At the RPBE level, a (110)-oriented surface of FeCo2B (space group Pnma, orthorhombic) (remark: on (110), S next to Co and Fe, H to Fe) shows an activation barrier Ea for H2S(ads) dissociation calculated with the RPBE functional of 0.15 eV and a H2S dissociation TS energy (RPBE) of -0.30 eV. At the RPBE level, a (001)-oriented surface of Pt7InSi2 (space group I4/mmm, tetragonal) (remark: on the Pt side of (001), next to Pt) shows an activation barrier Ea for H2S(ads) dissociation calculated with the RPBE functional of 0.09 eV, a H2S dissociation TS energy (RPBE) of -0.368 eV and a RPBE dissociative adsorption energy of H2S (adjacent fragments) of -1.26 eV. According to RPBE, the (114) surface of Pd4Au3Zn (space group I4/mmm) (remark: on (114), next to Pd) has an activation barrier Ea for H2S(ads) dissociation calculated with the RPBE functional of 0.28 eV, a H2S dissociation TS energy (RPBE) of -0.083 eV and a RPBE dissociative adsorption energy of H2S (adjacent fragments) of -0.76 eV. At the RPBE level, the (114) surface of Pd7In (space group I4/mmm) (remark: on (114), next to Pd) shows an activation barrier Ea for H2S(ads) dissociation calculated with the RPBE functional of 0.20 eV, a H2S dissociation TS energy (RPBE) of -0.194 eV and a RPBE dissociative adsorption energy of H2S (adjacent fragments) of -1.02 eV.